Calculated properties

| crystal | system | method | remark | result |
|---|---|---|---|---|
| amorphous Ga-Zn oxide (Ga:Zn = 1:1) | Zn atom (neighbours O at 1.92, 2.09 and 2.27 Å; nearest metal Zn at 2.65 Å; 3.43 Å from the defect) with the most spin in its sphere at an O vacancy holding one H (charge 0; as H on metal; the missing O was bonded to 2 Ga and 1 Zn; nearest metals Ga at 1.9 Å, Ga at 2.0 Å, Zn at 3.4 Å, Ga at 3.7 Å and Ga at 3.7 Å) | r2SCAN | a learned potential made the glass; this form is never the stable one in HSE06 | s contribution to the local spin moment in the PAW sphere 0.156 electrons; atomic p spin population (PAW sphere) 0.075 electrons; net spin of d character in the atom's projector augmented-wave sphere -0.011 electrons |
| amorphous InGaZnO₄ quenched at 270 K/ps | In atom (neighbours O at 2.11, 2.16, 2.21 and 2.23 Å; nearest metal Zn at 2.86 Å; 3.44 Å from the defect) with the most spin in its sphere at an O vacancy holding one H (charge 0; as H on metal; the missing O was bonded to 1 In and 2 Ga; nearest metals Ga at 1.7 Å, Ga at 1.7 Å, Zn at 2.9 Å, In at 3.4 Å and Zn at 3.5 Å) | HSE06 on r2SCAN geometries | a learned potential made the glass; this form is never the stable one in HSE06 | s contribution to the local spin moment in the PAW sphere 0.143 electrons; atomic p spin population (PAW sphere) 0.073 electrons; net spin of d character in the atom's projector augmented-wave sphere 0.011 electrons |
| amorphous Ga-Zn oxide (Ga:Zn = 1:5) | O atom (neighbours Ga at 1.81 Å (which has 4 O), Ga at 1.86 Å (3 O), Zn at 1.98 Å (4 O); 3.56 Å from the defect) at an O vacancy holding one H (charge 0; as H on metal; the missing O was bonded to 1 Ga and 3 Zn; nearest metals Zn at 1.6 Å, Ga at 1.9 Å, Zn at 2.3 Å, Zn at 2.3 Å and Ga at 3.2 Å) | HSE06 on r2SCAN geometries | a learned potential made the glass; it may ionize in a larger cell; this form is never the stable one in HSE06 | s contribution to the local spin moment in the PAW sphere 0.008 electrons; atomic p spin population (PAW sphere) 0.048 electrons |
| amorphous In-Ga-O with In:Ga = 1:1 | In atom (neighbours O at 2.01, 2.08, 2.24 and 2.30 Å; nearest metal Ga at 2.82 Å; 2.66 Å from the defect) with the most spin in its sphere at an O vacancy holding one H (charge 0; as H on metal; the missing O was bonded to 1 In and 2 Ga; nearest metals Ga at 2.0 Å, Ga at 2.3 Å, In at 2.4 Å, In at 2.7 Å and In at 3.5 Å) | LAK on r2SCAN geometries | a learned potential made the glass; this form is never the stable one in HSE06 | s contribution to the local spin moment in the PAW sphere 0.095 electrons; atomic p spin population (PAW sphere) 0.084 electrons; net spin of d character in the atom's projector augmented-wave sphere 0.009 electrons |
| a-InGaZnO (In:Ga:Zn = 5:1:6) | Zn atom (neighbours O at 1.98, 1.99 and 2.04 Å; H at 1.72 Å; nearest metal Zn at 2.95 Å; 1.72 Å from the defect) at an O vacancy holding one H (charge 0; as H on metal; the missing O was bonded to 1 In, 1 Ga and 2 Zn; nearest metals Ga at 1.6 Å, In at 2.0 Å, Zn at 2.6 Å, Zn at 2.7 Å and Zn at 2.7 Å) | HSE06 on r2SCAN geometries | a learned potential made the glass; it may ionize in a larger cell; this form is never the stable one in HSE06 | s contribution to the local spin moment in the PAW sphere 0.007 electrons; atomic p spin population (PAW sphere) 0.010 electrons; net spin of d character in the atom's projector augmented-wave sphere 0.003 electrons |
| amorphous Ga-Zn oxide (Ga:Zn = 2:1) | O atom (neighbours Ga at 1.84 Å (which has 3 O), Ga at 1.88 Å (4 O), Ga at 1.93 Å (5 O); 2.86 Å from the defect) at an O vacancy holding one H (charge 0; as H on metal; the missing O was bonded to 2 Ga and 1 Zn; nearest metals Ga at 1.8 Å, Zn at 2.0 Å, Ga at 2.4 Å, Ga at 2.6 Å and Zn at 3.2 Å) | LAK on r2SCAN geometries | a learned potential made the glass; it may ionize in a larger cell; this form is never the stable one in HSE06 | s contribution to the local spin moment in the PAW sphere 0.005 electrons; atomic p spin population (PAW sphere) 0.047 electrons |
| amorphous In-Ga-O with In:Ga = 1:2 | Ga atom (neighbours O at 1.82, 1.89 and 1.89 Å; H at 1.58 Å; nearest metal In at 2.87 Å; 1.58 Å from the defect) at an O vacancy holding one H (charge 0; as H on metal; the missing O was bonded to 1 In and 2 Ga; nearest metals Ga at 1.8 Å, Ga at 1.9 Å, In at 2.5 Å, In at 3.3 Å and Ga at 3.4 Å) | HSE06 on r2SCAN geometries | a learned potential made the glass; this form is never the stable one in HSE06 | s contribution to the local spin moment in the PAW sphere 0.034 electrons; atomic p spin population (PAW sphere) 0.036 electrons; net spin of d character in the atom's projector augmented-wave sphere 0.002 electrons |
| amorphous In-Ga-Zn oxide (In:Ga:Zn = 5:1:3) | O atom (neighbours Ga at 1.86 Å (which has 4 O), Zn at 1.99 Å (3 O), Zn at 2.13 Å (4 O), In at 2.20 Å (5 O); 2.46 Å from the defect) at an O vacancy holding one H (charge 0; as H on metal; the missing O was bonded to 2 In and 2 Zn; nearest metals Zn at 2.0 Å, In at 2.1 Å, In at 2.1 Å, Zn at 3.2 Å and Zn at 3.5 Å) | HSE06 on r2SCAN geometries | a learned potential made the glass; it may ionize in a larger cell; this form is never the stable one in HSE06 | s contribution to the local spin moment in the PAW sphere 0.006 electrons; atomic p spin population (PAW sphere) 0.040 electrons |
| amorphous In-Ga-O with In:Ga = 3:1 | O atom (neighbours In at 2.06 Å (which has 5 O), In at 2.07 Å (5 O), In at 2.14 Å (5 O); 1.8 Å from the defect) at an O vacancy with one H 3.2 Å away (charge 0; as H on metal; the missing O was bonded to 4 In; the metals nearest to the vacant site are In at 1.9 Å, In at 2.0 Å, In at 2.4 Å, In at 3.8 Å and In at 3.8 Å) | LAK on r2SCAN geometries | a learned potential made the glass; it may ionize in a larger cell; this form is never the stable one in HSE06 | s contribution to the local spin moment in the PAW sphere 0.006 electrons; atomic p spin population (PAW sphere) 0.035 electrons |
| amorphous In-Ga-Zn oxide (In:Ga:Zn = 1:1:4) | Zn atom (neighbours O at 1.88, 1.92, 1.97 and 2.10 Å; nearest metal Zn at 2.70 Å; 6.42 Å from the defect) at an O vacancy holding one H (charge 0; as H on metal; the missing O was bonded to 1 In and 2 Zn; nearest metals Zn at 1.6 Å, In at 2.1 Å, In at 2.5 Å, Ga at 3.0 Å and Zn at 3.0 Å) | HSE06 on r2SCAN geometries | a learned potential made the glass; this form is never the stable one in HSE06 | s contribution to the local spin moment in the PAW sphere 0.001 electrons; atomic p spin population (PAW sphere) 0.002 electrons; net spin of d character in the atom's projector augmented-wave sphere 0.001 electrons |
| a-InGaZnO (In:Ga:Zn = 1:2:1) | Zn atom (neighbours O at 2.01, 2.04 and 2.13 Å; H at 1.76 Å; nearest metal Ga at 2.69 Å; 1.72 Å from the defect) at an O vacancy holding one H (charge 0; as H on metal; the missing O was bonded to 2 Ga and 1 Zn; nearest metals Zn at 1.7 Å, Ga at 1.9 Å, Ga at 1.9 Å, Ga at 3.1 Å and Zn at 3.3 Å) | r2SCAN | a learned potential made the glass; it may ionize in a larger cell; this form is never the stable one in HSE06 | s contribution to the local spin moment in the PAW sphere 0.032 electrons; atomic p spin population (PAW sphere) 0.029 electrons; net spin of d character in the atom's projector augmented-wave sphere 0.017 electrons |
| amorphous Ga2O3 | H atom (neighbours Ga at 1.56 Å (which has 3 O); nearest O at 2.79 and 2.85 Å) at an O vacancy holding one H (charge 0; as H on metal; the missing O was bonded to 3 Ga; nearest metals Ga at 1.9 Å, Ga at 2.1 Å, Ga at 2.3 Å, Ga at 3.1 Å and Ga at 3.1 Å) | LAK on r2SCAN geometries | a learned potential made the glass; this form is never the stable one in HSE06 | s contribution to the local spin moment in the PAW sphere 0.002 electrons |